Computed values

At the DFT-PBEsol level, the (11-20) surface of Sn2Ge3C in P3m1 (5.9 Å film) shows a surface energy γ of 0.56 J/m2.
At the DFT (LDA) level, neutral Ti on the In site in Ti3InN2 in P63/mmc (vs. pure elements, 48 atoms/cell) (remark: doubtful: it includes the strain energy of another functional's geometry) shows a formation energy of 0.58 eV.
According to mBEEF, a Sb dopant on a Co site in Co2HfSi2 in I4/mmm (1 of 10 replaced) has a D(E) averaged from about 0.4 eV below to about 0.4 eV above EF of 0.498 states/eV per atom.
At the r2SCAN+SOC level, a Ta dopant on an Y site in YPt2Cu in I4/mmm (1 of 8 replaced) (remark: doubtful) shows a substitution energy E_sub of 0.61 eV.